Relaxed structures from a DFT study of these cases:
- Ti on Si's site with added H near the interface of Si4O5N2 on Si(001)
- Ti on Si's site near the interface of Si4O5N2 on Si(001)

They can include metastable forms and reference structures, such as a clean host or a free molecule. Learned potentials proposed many of the starting structures, and made any amorphous part.

A periodic cell (H7N22O54Si153Ti, net moment 1 μB), relaxed in r2SCAN:
237
Lattice="11.5491 0 0 0 11.5491 0 -0.5436 -0.5228 28.8671" pbc="T T T"
O 10.901 7.297 0.166
O 3.287 11.334 0.312
O 0.381 11.359 0.293
Si 10.286 11.425 0.49
Si 9.286 3.847 0.572
O 5.128 6.027 0.587
Si 4.554 7.539 0.647
Si 4.929 11.254 0.617
Si 2.185 3.559 0.654
Si 5.189 3.284 0.829
Si 9.454 7.453 1.004
Si 2.253 7.598 1.008
Si 1.831 11.36 1.114
Si 9.541 1.793 1.808
O 5.528 8.076 1.839
Si 5.451 5.242 2.033
Si 1.771 5.533 2.013
Si 9.53 9.589 1.952
Si 5.465 1.456 2.134
Si 1.816 1.833 2.232
Si 9.356 5.523 2.228
Si 5.509 9.669 2.282
Si 1.797 9.432 2.373
Si 7.559 1.729 3.258
Si 11.329 1.87 3.411
Si 7.364 5.619 3.41
Si 11.381 5.569 3.424
Si 7.591 9.665 3.381
Si 3.625 5.569 3.499
Si 11.315 9.469 3.508
Si 3.675 1.732 3.629
Si 3.664 9.577 3.737
Si 7.461 3.663 4.722
Si 7.466 7.624 4.696
Si 7.552 -0.054 4.813
Si 11.325 7.511 4.806
Si 11.332 11.461 4.783
Si 3.667 3.697 4.91
Si 11.344 3.717 4.86
Si 3.67 7.522 4.869
Si 3.612 -0.091 5.051
Si 9.372 7.551 6.126
Si 5.628 -0.108 6.22
Si 9.442 -0.087 6.19
Si 1.714 3.697 6.233
Si 5.612 3.688 6.21
Si 9.368 3.722 6.154
Si 1.705 7.548 6.181
Si 5.611 7.571 6.181
Si 1.636 -0.099 6.253
Si 5.614 5.641 7.549
Si 9.364 5.652 7.534
Si 1.675 9.488 7.532
Si 5.583 9.496 7.55
Si 9.401 9.495 7.501
Si 1.688 1.799 7.611
Si 5.592 1.786 7.589
Si 9.403 1.819 7.562
Si 1.71 5.644 7.574
Si 3.647 1.775 8.917
Si 11.313 1.814 8.939
Si 11.303 5.649 8.902
Si 3.666 5.658 8.913
Si 3.614 9.513 8.87
Si 7.5 9.508 8.912
Si 11.313 9.502 8.886
Si 7.492 1.781 8.953
Si 7.485 5.665 8.964
Si 11.308 7.597 10.244
Si 3.628 -0.145 10.277
Si 7.466 -0.145 10.327
Si 11.308 -0.129 10.271
Si 3.66 3.703 10.256
Si 7.493 3.71 10.283
Si 11.336 3.726 10.285
Si 3.626 7.617 10.26
Si 7.449 7.621 10.307
Si 1.694 -0.14 11.62
Si 1.74 3.709 11.62
Si 5.569 3.737 11.635
Si 9.412 3.656 11.63
Si 1.679 7.575 11.607
Si 9.404 7.607 11.618
Si 5.515 -0.177 11.69
Si 9.41 -0.157 11.672
Si 5.508 7.758 11.677
Si 9.449 5.625 12.857
Si 5.508 5.757 12.858
Si 1.704 1.78 13.002
Si 5.57 1.779 12.981
Si 1.73 5.637 12.961
Si 1.751 9.493 12.974
Si 9.432 1.75 13.056
Si 9.361 9.486 13.062
Si 5.364 9.596 13.268
Si 7.487 5.784 14.067
Si 3.651 1.987 14.318
Si -0.231 5.449 14.255
Si 3.667 5.828 14.311
Si -0.203 9.394 14.33
Si -0.176 1.714 14.438
Si 7.469 1.729 14.38
Si 7.454 9.611 14.498
Ti 3.262 9.809 14.998
Si 7.327 3.85 15.302
Si -0.113 7.369 15.54
Si 7.508 7.553 15.621
Si 3.592 3.935 15.678
Si -0.204 -0.272 15.759
Si -0.277 3.603 15.833
Si 7.632 -0.038 16.026
Si 3.733 7.505 16.008
Si 3.699 0.624 16.21
H 2.151 9.532 16.747
Si 9.067 3.857 16.767
Si 5.623 4.416 16.808
Si 9.49 7.087 16.775
Si 1.682 6.808 16.969
Si 5.779 6.758 16.991
Si 1.757 11.007 16.986
Si 1.682 4.339 17.052
H 3.202 1.62 17.232
Si 5.67 -0.015 17.371
N 9.302 5.428 17.413
Si 9.684 -0.069 17.46
O 8.332 2.786 17.846
O 5.367 10.09 18.161
O 1.337 7.725 18.303
O 6.01 3.902 18.36
N 9.794 7.621 18.42
O 10.247 1.095 18.504
O 2.01 3.621 18.506
O 6.293 6.932 18.547
O 9.491 10.216 18.461
N 5.774 1.288 18.551
Si 6.942 2.609 18.681
Si 9.724 5.995 18.949
Si 1.88 -0.142 19.355
Si 9.406 8.917 19.426
O 11.152 5.422 19.466
O 3.434 8.622 19.53
Si 4.452 9.892 19.52
N 3.593 -0.143 19.598
Si 1.831 8.298 19.722
Si 4.582 1.273 19.835
N 1.081 1.406 19.855
Si 7.162 7.04 19.908
Si 10.894 1.276 19.998
Si 1.953 2.975 19.992
N 7.819 8.65 20.013
N 8.51 5.905 20.132
N 1.224 9.925 20.094
O 7.424 2.367 20.201
N 3.502 2.475 20.576
O 1.405 7.035 20.737
O 7.569 -0.31 20.811
Si 0.466 5.645 20.828
O 10.388 8.995 20.773
O 5.434 9.677 20.781
O 10.635 -0.046 20.877
O 10.2 2.456 20.88
O 1.332 4.219 20.938
H 6.179 6.825 20.969
Si 7.035 9.729 21.066
Si -0.084 10.158 21.196
Si 7.071 1.174 21.276
N 5.386 1.126 21.402
Si 9.034 5.614 21.737
N 10.77 5.829 22.039
H 2.912 0.492 22.099
Si 3.886 1.588 22.099
O 8.659 4.117 22.216
Si 9.301 2.638 22.252
O 8.058 1.605 22.483
O 8.113 6.662 22.567
O 7.324 9.247 22.598
O 0.535 10.376 22.688
Si 7.237 7.792 23.316
O 5.646 7.412 23.366
O 10.238 2.433 23.544
O 3.927 2.047 23.662
Si 10.967 6.143 23.727
H 1.223 4.67 23.779
O 10.807 7.731 24.068
Si 1.012 10.884 24.182
H 7.077 4.362 24.345
N 0.867 5.447 24.321
O 3.228 8.081 24.334
O 2.523 -0.082 24.38
O 9.65 5.521 24.465
O 0.073 0.551 24.665
Si 4.709 7.503 24.685
Si 3.578 1.034 24.932
Si 10.498 1.668 24.943
N 7.839 7.738 24.92
N 0.878 9.472 25.13
N 7.108 4.942 25.171
Si 8.385 6.074 25.322
Si 10.903 8.746 25.34
O 4.92 0.275 25.422
O 4.598 6.018 25.371
O 9.789 9.911 25.421
Si 2.199 8.493 25.543
O 9.205 0.921 25.572
N 5.379 8.614 25.817
O 10.981 2.795 25.983
Si 1.348 5.544 25.977
Si 7.06 8.827 26.029
N 7.271 10.55 26.016
O 3.023 1.942 26.149
Si 5.729 5.136 26.168
O 1.81 7.072 26.22
Si 8.899 11.018 26.227
O 2.474 4.464 26.4
O 2.961 9.379 26.647
Si 5.934 -0.083 26.657
O 10.872 7.909 26.718
N 5.092 3.665 26.794
N 8.865 6.147 26.948
Si 3.398 3.282 27.023
N 0.003 5.256 27.02
Si 4.455 9.099 27.169
O 6.492 1.295 27.308
Si -0.403 3.617 27.357
O 6.286 6.031 27.415
Si 10.452 6.509 27.432
O 7.453 8.379 27.547
O 9.223 11.026 27.82
Si 6.075 2.75 27.931
Si 7.618 6.793 27.947
N 5.095 10.537 27.879
O 0.72 2.824 28.194
O 4.371 7.885 28.214
O 9.89 3.602 28.34
O 7.428 3.452 28.468
H 1.19 7.326 28.522
N 3.183 2.988 28.736

A periodic cell (H7N22O54Si153Ti, charge +1), relaxed in r2SCAN:
237
Lattice="11.5491 0 0 0 11.5491 0 -0.5436 -0.5228 28.8671" pbc="T T T"
O 10.902 7.292 0.175
O 0.379 11.347 0.298
O 3.286 11.322 0.318
Si 10.285 11.419 0.49
Si 9.285 3.842 0.576
O 5.132 6.018 0.591
Si 4.928 11.245 0.621
Si 2.185 3.552 0.659
Si 4.553 7.528 0.651
Si 5.189 3.276 0.832
Si 9.453 7.444 1.008
Si 2.252 7.584 1.01
Si 1.829 11.348 1.116
Si 9.538 1.784 1.807
O 5.523 8.063 1.848
Si 5.452 5.233 2.037
Si 1.768 5.522 2.019
Si 9.527 9.581 1.952
Si 5.462 1.446 2.135
Si 1.814 1.821 2.233
Si 9.354 5.514 2.233
Si 5.506 9.658 2.285
Si 1.794 9.419 2.374
Si 7.558 1.714 3.254
Si 11.325 1.855 3.409
Si 7.362 5.607 3.414
Si 11.377 5.556 3.428
Si 7.59 9.652 3.381
Si 3.623 5.556 3.501
Si 11.31 9.455 3.507
Si 3.672 1.718 3.628
Si 3.66 9.564 3.738
Si 7.457 3.644 4.716
Si 7.465 7.613 4.696
Si 7.549 -0.069 4.811
Si 11.321 7.499 4.807
Si 11.328 11.445 4.782
Si 3.665 3.682 4.909
Si 11.337 3.699 4.859
Si 3.667 7.509 4.868
Si 3.609 11.444 5.051
Si 9.368 7.535 6.128
Si 9.437 -0.107 6.189
Si 1.709 3.678 6.226
Si 5.611 3.669 6.205
Si 9.358 3.697 6.151
Si 1.701 7.532 6.178
Si 5.608 7.556 6.178
Si 1.632 11.434 6.25
Si 5.626 11.424 6.217
Si 5.614 5.623 7.539
Si 9.355 5.627 7.523
Si 1.67 9.472 7.527
Si 5.58 9.48 7.547
Si 9.394 9.48 7.506
Si 1.683 1.781 7.607
Si 5.59 1.768 7.586
Si 9.394 1.795 7.565
Si 1.702 5.623 7.563
Si 3.644 1.758 8.909
Si 11.309 1.795 8.934
Si 3.661 5.625 8.892
Si 11.293 5.613 8.885
Si 3.609 9.494 8.862
Si 7.49 9.492 8.919
Si 11.311 9.485 8.886
Si 7.482 1.755 8.96
Si 7.481 5.645 8.957
Si 3.615 7.582 10.229
Si 11.281 7.561 10.216
Si 3.626 -0.163 10.267
Si 7.452 -0.17 10.346
Si 11.3 -0.144 10.271
Si 3.658 3.68 10.251
Si 7.494 3.693 10.276
Si 11.335 3.701 10.283
Si 7.45 7.599 10.306
Si 1.698 -0.134 11.612
Si 9.41 3.648 11.622
Si 1.742 3.668 11.618
Si 5.57 3.711 11.623
Si 1.658 7.491 11.552
Si 9.402 7.596 11.623
Si 5.485 -0.186 11.711
Si 9.406 -0.157 11.677
Si 5.486 7.693 11.652
Si 9.447 5.612 12.857
Si 5.509 5.716 12.862
Si 1.707 9.428 12.857
Si 1.717 1.76 13.034
Si 5.569 1.779 12.998
Si 1.719 5.591 12.958
Si 9.43 1.755 13.054
Si 9.363 9.487 13.061
Si 5.347 9.526 13.239
Si 7.488 5.774 14.068
Si -0.236 5.428 14.256
Si 3.658 5.749 14.307
Si -0.18 9.384 14.339
Si -0.186 1.706 14.438
Si 7.476 1.732 14.387
Si 3.666 1.982 14.373
Si 7.448 9.615 14.512
Ti 3.111 9.577 14.902
H 4.536 10.698 14.893
Si 7.336 3.851 15.316
Si -0.113 7.357 15.528
Si 7.533 7.554 15.61
Si -0.163 -0.279 15.757
Si -0.27 3.598 15.848
Si 3.603 3.903 15.756
Si 3.936 0.251 15.906
Si 7.668 -0.021 16.042
Si 3.78 7.437 15.999
Si 9.079 3.864 16.78
Si 5.647 4.426 16.837
Si 9.5 7.094 16.789
H 1.983 1.42 16.882
Si 1.812 -0.082 16.995
Si 5.837 6.762 17.002
Si 1.68 6.861 16.967
Si 1.686 4.353 17.083
Si 5.721 0.016 17.417
N 9.311 5.438 17.42
Si 9.732 -0.064 17.477
O 8.344 2.79 17.852
O 5.407 10.133 18.206
O 1.361 7.839 18.255
O 6.05 3.953 18.393
N 9.796 7.636 18.424
O 10.295 1.107 18.507
N 5.741 1.355 18.538
O 2.016 3.643 18.534
O 9.496 10.23 18.471
O 6.314 6.964 18.553
Si 6.955 2.637 18.697
Si 9.73 6.008 18.961
Si 1.897 -0.095 19.391
Si 9.415 8.931 19.441
O 11.165 5.444 19.463
O 3.446 8.664 19.529
N 3.61 -0.105 19.618
Si 4.468 9.93 19.551
Si 1.84 8.352 19.709
Si 4.586 1.317 19.86
N 1.09 1.443 19.914
Si 7.174 7.058 19.929
Si 10.905 1.3 20.024
Si 1.958 3.01 20.033
N 7.83 8.666 20.034
N 8.518 5.917 20.139
N 1.231 9.97 20.091
O 7.441 2.363 20.204
N 3.511 2.512 20.604
O 1.405 7.074 20.694
O 7.574 -0.296 20.825
Si 0.472 5.683 20.832
O 10.41 9.009 20.771
O 5.441 9.694 20.812
O 10.63 -0.029 20.888
O 10.195 2.479 20.887
O 1.344 4.263 20.958
H 6.175 6.836 20.972
Si 7.045 9.744 21.093
Si -0.075 10.181 21.205
Si 7.083 1.187 21.297
N 5.398 1.158 21.413
Si 9.043 5.634 21.75
N 10.778 5.858 22.04
H 2.928 0.512 22.11
Si 3.898 1.611 22.126
O 8.666 4.136 22.223
Si 9.309 2.658 22.269
O 8.065 1.625 22.5
O 8.115 6.687 22.561
O 7.336 9.263 22.621
O 0.548 10.387 22.691
Si 7.242 7.804 23.333
O 5.652 7.423 23.37
O 10.251 2.446 23.553
O 3.94 2.059 23.686
Si 10.974 6.154 23.736
H 1.207 4.658 23.792
O 10.813 7.739 24.079
Si 1.018 10.89 24.193
H 7.082 4.358 24.35
N 0.87 5.45 24.325
O 3.231 8.083 24.338
O 2.528 -0.073 24.384
O 9.649 5.528 24.457
O 0.075 0.556 24.669
Si 4.712 7.503 24.69
Si 3.581 1.036 24.949
N 7.844 7.739 24.931
Si 10.501 1.672 24.952
N 0.882 9.478 25.137
N 7.112 4.941 25.174
Si 8.388 6.072 25.328
O 4.922 0.273 25.434
O 4.602 6.016 25.369
Si 10.907 8.752 25.353
O 9.792 9.916 25.426
Si 2.203 8.495 25.547
O 9.204 0.923 25.571
N 5.382 8.609 25.826
O 10.98 2.797 25.992
Si 1.351 5.545 25.983
Si 7.063 8.825 26.042
N 7.273 10.548 26.024
O 3.021 1.939 26.165
Si 5.731 5.134 26.169
O 1.81 7.074 26.223
Si 8.9 11.021 26.229
O 2.477 4.465 26.407
Si 5.937 -0.086 26.667
O 10.874 7.913 26.729
O 2.965 9.378 26.654
N 5.093 3.663 26.799
Si 3.398 3.283 27.031
N 0.006 5.257 27.027
N 8.87 6.144 26.953
Si 4.457 9.094 27.176
O 6.495 1.291 27.317
Si -0.401 3.619 27.366
O 6.287 6.029 27.417
Si 10.456 6.51 27.439
O 7.456 8.376 27.559
O 9.224 11.031 27.822
Si 6.076 2.747 27.934
N 5.099 10.531 27.888
Si 7.62 6.787 27.951
O 0.72 2.821 28.2
O 4.37 7.881 28.223
O 9.894 3.605 28.352
O 7.428 3.451 28.473
H 1.189 7.313 28.524
N 3.183 2.985 28.744

A periodic cell (H7N22O54Si153Ti, charge +1), relaxed in r2SCAN:
237
Lattice="11.5491 0 0 0 11.5491 0 -0.5436 -0.5228 28.8671" pbc="T T T"
O 10.92 7.305 0.176
O 3.307 11.341 0.318
O 0.399 11.366 0.299
Si 10.305 11.427 0.496
Si 2.203 3.563 0.646
Si 9.302 3.853 0.571
O 5.141 6.035 0.588
Si 4.949 11.262 0.617
Si 4.571 7.548 0.65
Si 5.206 3.289 0.825
Si 9.472 7.46 1.009
Si 2.27 7.608 1.005
Si 1.85 11.367 1.115
Si 9.56 1.8 1.807
O 5.545 8.081 1.846
Si 5.469 5.248 2.029
Si 1.791 5.541 2.003
Si 9.551 9.595 1.957
Si 5.486 1.464 2.134
Si 1.838 1.842 2.229
Si 9.375 5.528 2.227
Si 5.53 9.676 2.28
Si 1.817 9.44 2.373
Si 7.581 1.739 3.255
Si 11.351 1.88 3.404
Si 7.382 5.629 3.404
Si 11.405 5.58 3.412
Si 7.613 9.674 3.381
Si 3.643 5.579 3.492
Si 11.337 9.478 3.507
Si 3.696 1.743 3.625
Si 3.685 9.588 3.734
Si 7.485 3.675 4.716
Si 7.49 7.632 4.691
Si 11.357 -0.076 4.776
Si 7.577 -0.043 4.81
Si 11.375 3.731 4.845
Si 11.351 7.519 4.798
Si 3.692 3.709 4.903
Si 3.692 7.532 4.861
Si 3.635 -0.079 5.047
Si 9.403 3.74 6.134
Si 9.399 7.559 6.118
Si 1.659 -0.085 6.247
Si 5.652 -0.094 6.213
Si 9.47 -0.072 6.183
Si 1.739 3.712 6.223
Si 5.636 3.703 6.202
Si 1.728 7.558 6.172
Si 5.633 7.581 6.171
Si 9.444 1.845 7.542
Si 5.639 5.655 7.542
Si 9.403 5.66 7.524
Si 1.697 9.499 7.518
Si 5.61 9.507 7.535
Si 9.433 9.506 7.488
Si 1.712 1.815 7.601
Si 5.619 1.801 7.579
Si 1.736 5.657 7.567
Si 3.639 9.528 8.848
Si 3.671 1.798 8.903
Si 7.534 1.818 8.921
Si 11.344 1.835 8.935
Si 3.689 5.668 8.906
Si 7.52 5.665 8.942
Si 11.339 5.655 8.904
Si 7.53 9.524 8.891
Si 11.342 9.517 8.88
Si 3.648 -0.13 10.248
Si 3.644 7.637 10.24
Si 11.337 7.612 10.238
Si 7.54 -0.108 10.274
Si 11.335 -0.113 10.262
Si -0.186 3.737 10.296
Si 3.675 3.717 10.256
Si 7.509 3.726 10.281
Si 7.525 7.622 10.269
Si 1.725 -0.078 11.607
Si 5.578 -0.051 11.586
Si 1.769 3.702 11.64
Si 5.577 3.744 11.638
Si 9.426 3.665 11.62
Si 1.71 7.601 11.615
Si 9.449 7.622 11.628
Si 5.566 7.737 11.603
Si 9.446 -0.139 11.674
Si 9.467 5.632 12.849
Si 5.537 5.773 12.857
Si 5.555 1.809 13.016
Si 9.437 1.77 13.046
Si 1.717 5.647 12.96
Si 1.672 9.565 12.966
Si 5.732 9.68 13.041
Si 1.738 1.788 13.054
Si 9.447 9.502 13.075
Si 7.507 5.791 14.065
Si -0.233 5.434 14.267
Si 3.67 5.771 14.306
Ti 3.712 8.953 14.254
Si -0.193 1.69 14.429
Si 7.479 1.716 14.374
Si 3.664 1.775 14.434
Si -0.169 9.427 14.421
Si 7.582 9.645 14.544
Si 7.326 3.848 15.274
Si -0.139 7.356 15.542
Si 7.52 7.558 15.615
Si 3.762 11.263 15.687
Si -0.17 -0.235 15.828
Si -0.297 3.577 15.829
Si 3.579 3.833 15.756
Si 7.626 -0.013 16.071
H 3.648 8.807 16.107
Si 3.708 7.236 16.286
Si 9.048 3.84 16.758
Si 5.63 4.384 16.802
Si 9.476 7.064 16.811
Si 1.809 0.089 17.002
H 1.859 1.59 17.009
Si 5.869 6.708 17.043
Si 1.635 4.295 17.097
Si 1.539 6.762 17.065
Si 5.556 -0.101 17.286
N 9.288 5.402 17.436
Si 9.685 -0.065 17.492
O 8.287 2.719 17.759
O 5.347 10.05 18.19
O 6.02 3.878 18.343
O 1.273 7.798 18.306
N 5.637 1.279 18.417
N 9.775 7.601 18.441
O 10.233 1.097 18.541
O 9.477 10.198 18.464
Si 6.893 2.528 18.599
O 1.973 3.627 18.554
O 6.345 6.868 18.583
Si 9.717 5.972 18.979
Si 1.849 -0.107 19.366
Si 9.394 8.91 19.447
O 11.16 5.42 19.475
O 3.398 8.616 19.53
Si 4.424 9.885 19.545
N 3.563 -0.158 19.618
Si 1.793 8.334 19.742
Si 4.542 1.264 19.799
N 1.046 1.429 19.95
Si 10.865 1.289 20.045
Si 1.925 2.976 20.047
Si 7.181 7.01 19.967
N 7.811 8.624 20.039
O 7.413 2.258 20.095
N 1.191 9.955 20.092
N 8.519 5.876 20.167
N 3.489 2.471 20.572
O 1.382 7.052 20.733
O 7.558 -0.348 20.803
O 10.382 8.996 20.783
O 5.41 9.644 20.801
O 10.586 -0.04 20.91
O 10.156 2.479 20.896
Si 0.461 5.654 20.852
O 1.333 4.239 20.98
H 6.17 6.795 21
Si 7.012 9.704 21.084
Si 7.059 1.139 21.239
Si -0.105 10.176 21.212
N 5.378 1.114 21.345
Si 9.037 5.606 21.778
H 2.92 0.478 22.099
Si 3.893 1.573 22.084
N 10.769 5.826 22.059
Si 9.266 2.638 22.273
O 8.628 4.118 22.254
O 8.015 1.61 22.451
O 8.118 6.677 22.575
O 7.313 9.246 22.618
O 0.531 10.384 22.694
Si 7.239 7.793 23.34
O 5.652 7.403 23.38
O 3.96 2.033 23.644
O 10.203 2.417 23.557
Si 10.979 6.147 23.746
H 1.226 4.666 23.794
O 10.818 7.735 24.079
Si 1.018 10.893 24.188
N 0.881 5.453 24.329
O 3.236 8.088 24.341
O 2.531 -0.074 24.378
H 7.09 4.363 24.358
O 9.656 5.524 24.474
O 0.08 0.561 24.671
Si 4.714 7.505 24.698
Si 3.594 1.036 24.923
N 7.849 7.74 24.937
Si 10.499 1.67 24.957
N 0.887 9.481 25.136
N 7.118 4.949 25.181
Si 8.395 6.077 25.338
Si 10.914 8.753 25.349
O 4.932 0.275 25.424
O 4.604 6.024 25.388
O 9.799 9.916 25.427
Si 2.209 8.504 25.549
O 9.214 0.924 25.6
N 5.388 8.619 25.823
O 10.989 2.809 25.98
Si 1.364 5.553 25.985
Si 7.069 8.831 26.042
N 7.282 10.552 26.023
O 3.039 1.954 26.134
Si 5.74 5.144 26.177
O 1.821 7.082 26.227
Si 8.909 11.016 26.238
O 2.489 4.472 26.41
Si 5.947 -0.077 26.657
O 10.884 7.918 26.729
O 2.97 9.389 26.655
N 5.107 3.669 26.797
Si 3.414 3.286 27.018
N 0.019 5.264 27.029
N 8.88 6.152 26.962
Si 4.464 9.11 27.172
O 6.508 1.299 27.307
Si -0.388 3.625 27.357
O 6.3 6.036 27.426
Si 10.468 6.517 27.44
O 7.461 8.385 27.561
O 9.232 11.016 27.832
Si 6.093 2.754 27.928
N 5.109 10.547 27.882
Si 7.631 6.799 27.957
O 0.736 2.826 28.19
O 4.386 7.9 28.224
O 9.91 3.607 28.346
O 7.444 3.457 28.47
H 1.206 7.342 28.521
N 3.201 2.986 28.732

A periodic cell (H7N22O54Si153Ti, charge +1), relaxed in r2SCAN:
237
Lattice="11.5491 0 0 0 11.5491 0 -0.5436 -0.5228 28.8671" pbc="T T T"
O 10.899 7.304 0.184
O 3.28 11.333 0.326
O 0.373 11.358 0.307
Si 10.279 11.428 0.5
Si 9.282 3.852 0.582
O 5.121 6.027 0.596
Si 4.922 11.255 0.627
Si 2.18 3.56 0.663
Si 4.546 7.539 0.656
Si 5.183 3.284 0.837
Si 9.45 7.455 1.016
Si 2.244 7.595 1.017
Si 1.823 11.358 1.124
Si 9.533 1.795 1.816
O 5.517 8.073 1.853
Si 5.443 5.242 2.04
Si 1.762 5.532 2.024
Si 9.521 9.591 1.961
Si 5.456 1.456 2.143
Si 1.807 1.832 2.241
Si 9.348 5.524 2.239
Si 5.499 9.667 2.29
Si 1.786 9.429 2.382
Si 7.551 1.725 3.263
Si 11.318 1.867 3.419
Si 7.354 5.619 3.417
Si 11.37 5.566 3.436
Si 7.582 9.662 3.388
Si 3.616 5.567 3.507
Si 11.303 9.466 3.516
Si 3.666 1.729 3.636
Si 3.653 9.574 3.744
Si 7.447 3.659 4.723
Si 7.455 7.623 4.703
Si 7.54 -0.059 4.819
Si 11.312 7.509 4.815
Si 11.319 11.456 4.79
Si 3.656 3.694 4.916
Si 11.327 3.711 4.869
Si 3.658 7.519 4.875
Si 3.6 11.455 5.058
Si 9.357 7.545 6.136
Si 9.427 -0.098 6.197
Si 1.701 3.691 6.234
Si 5.602 3.683 6.212
Si 9.345 3.712 6.161
Si 1.693 7.542 6.184
Si 5.599 7.567 6.186
Si 5.617 11.435 6.225
Si 1.623 -0.105 6.256
Si 5.603 5.636 7.55
Si 9.342 5.642 7.538
Si 1.661 9.481 7.533
Si 9.38 9.488 7.515
Si 1.671 1.793 7.611
Si 5.58 1.781 7.591
Si 9.376 1.806 7.568
Si 1.694 5.636 7.573
Si 5.569 9.491 7.555
Si 3.634 1.774 8.911
Si 11.292 1.811 8.93
Si 3.652 5.642 8.905
Si 11.285 5.627 8.896
Si 3.598 9.505 8.87
Si 7.477 9.5 8.93
Si 11.3 9.494 8.889
Si 7.468 1.761 8.97
Si 7.466 5.66 8.974
Si 3.614 7.599 10.247
Si 11.275 7.575 10.229
Si 3.612 -0.146 10.268
Si 11.275 -0.128 10.261
Si 3.648 3.693 10.258
Si 7.483 3.699 10.281
Si 11.325 3.711 10.288
Si 7.425 7.614 10.329
Si 7.428 -0.165 10.361
Si 1.67 -0.084 11.589
Si 1.731 3.679 11.625
Si 5.562 3.71 11.628
Si 9.401 3.656 11.627
Si 1.657 7.521 11.568
Si 9.391 7.612 11.629
Si 5.456 -0.18 11.728
Si 9.391 -0.145 11.678
Si 5.468 7.735 11.696
Si 1.693 9.494 12.832
Si 9.441 5.625 12.855
Si 5.513 5.72 12.854
Si 1.715 1.776 13.047
Si 5.549 1.781 13.009
Si 1.71 5.605 12.959
Si 9.424 1.765 13.059
Si 9.338 9.502 13.065
Si 5.264 9.567 13.309
Si 7.483 5.768 14.072
Si -0.242 5.449 14.258
Si 3.665 5.636 14.294
Si -0.194 9.44 14.335
Si -0.192 1.714 14.444
Si 7.47 1.713 14.385
Si 3.66 1.869 14.409
Si 7.414 9.632 14.521
H 4.422 8.411 15.024
Ti 2.957 9.466 14.952
Si 7.349 3.834 15.305
Si -0.134 7.401 15.502
Si 7.539 7.557 15.604
Si -0.156 -0.254 15.793
Si 3.907 0.007 15.797
Si -0.269 3.623 15.844
Si 3.626 3.811 15.764
Si 3.848 7.264 16.026
Si 7.652 -0.025 16.059
Si 9.083 3.87 16.78
Si 5.663 4.379 16.836
Si 9.499 7.106 16.803
H 1.795 1.578 16.919
Si 1.656 6.93 16.944
Si 1.817 0.076 17.009
Si 5.905 6.697 17.026
Si 1.719 4.353 17.067
Si 5.662 -0.025 17.369
N 9.308 5.447 17.426
Si 9.718 -0.052 17.488
O 8.345 2.778 17.83
O 1.363 7.886 18.241
O 5.387 10.112 18.217
O 6.057 3.92 18.394
N 9.793 7.644 18.436
O 10.285 1.116 18.522
N 5.715 1.33 18.495
O 9.481 10.238 18.48
O 2.007 3.712 18.551
O 6.327 6.931 18.577
Si 6.953 2.591 18.669
Si 9.727 6.014 18.971
Si 1.881 -0.058 19.379
O 11.166 5.454 19.466
O 3.433 8.669 19.548
Si 9.405 8.943 19.452
N 3.594 -0.101 19.63
Si 4.454 9.937 19.565
Si 1.826 8.385 19.713
Si 4.578 1.318 19.838
N 1.079 1.485 19.932
Si 10.897 1.327 20.035
Si 1.956 3.039 20.04
Si 7.178 7.05 19.957
N 7.822 8.661 20.047
N 1.214 9.999 20.081
O 7.451 2.319 20.169
N 8.523 5.916 20.153
N 3.514 2.527 20.589
O 1.383 7.101 20.683
O 7.574 -0.307 20.838
Si 0.468 5.7 20.838
O 10.4 9.032 20.781
O 5.43 9.696 20.825
O 10.627 -0.001 20.904
O 10.181 2.505 20.895
O 1.351 4.292 20.974
H 6.172 6.83 20.993
Si 7.033 9.739 21.104
Si -0.081 10.206 21.207
Si 7.079 1.178 21.289
N 5.395 1.164 21.392
Si 9.043 5.638 21.766
N 10.777 5.867 22.05
H 2.919 0.533 22.104
Si 3.899 1.622 22.111
O 8.652 4.145 22.24
Si 9.294 2.667 22.277
O 8.048 1.636 22.495
O 8.115 6.696 22.57
O 7.325 9.265 22.633
O 0.548 10.397 22.692
Si 7.236 7.807 23.345
O 5.648 7.422 23.381
O 10.234 2.45 23.561
O 3.951 2.064 23.675
Si 10.973 6.164 23.746
H 1.212 4.675 23.797
O 10.81 7.749 24.088
Si 1.016 10.902 24.194
N 0.869 5.461 24.334
O 3.228 8.09 24.345
O 2.526 -0.06 24.381
H 7.081 4.365 24.361
O 9.647 5.537 24.466
O 0.07 0.565 24.672
Si 4.708 7.51 24.7
Si 3.583 1.049 24.942
N 7.84 7.745 24.942
Si 10.495 1.68 24.958
N 0.88 9.49 25.14
N 7.109 4.95 25.184
Si 8.386 6.08 25.339
O 4.919 0.283 25.437
O 4.598 6.024 25.381
Si 10.905 8.764 25.36
O 9.789 9.925 25.436
O 9.201 0.932 25.584
Si 2.199 8.506 25.552
N 5.378 8.618 25.833
O 10.979 2.808 25.995
Si 1.348 5.557 25.992
N 7.268 10.557 26.031
Si 7.059 8.834 26.05
O 3.02 1.955 26.155
Si 5.728 5.143 26.179
O 1.806 7.086 26.231
Si 8.895 11.03 26.239
O 2.474 4.477 26.418
Si 5.932 -0.076 26.671
O 10.873 7.925 26.737
O 2.961 9.391 26.658
N 5.09 3.672 26.807
Si 3.396 3.291 27.034
N 0.002 5.268 27.035
N 8.868 6.155 26.963
Si 4.452 9.104 27.181
O 6.492 1.3 27.323
Si -0.406 3.629 27.37
O 6.285 6.038 27.427
Si 10.454 6.522 27.447
O 7.451 8.385 27.568
O 9.217 11.038 27.832
Si 6.073 2.755 27.941
N 5.093 10.543 27.894
Si 7.617 6.797 27.96
O 0.714 2.83 28.205
O 4.363 7.892 28.229
O 9.888 3.612 28.354
O 7.423 3.46 28.482
H 1.183 7.325 28.531
N 3.178 2.989 28.747
